Calculated properties

Q: What does r2SCAN+rVV10 on rev-vdW-DF2 geometries give for an ordered monolayer of the thiol C12H10S (R-SH → RS* + ½ H2, R = biphenyl-4-yl) on bare Cu(100) surface (5.26 molecules per nm², 2 per cell) (remark: not checked against measurements; without the metal adatoms that real thiolates bind)?
A: The reaction energy per molecule (from the uncoated surface and the gas, negative if favourable) is -2.33 eV.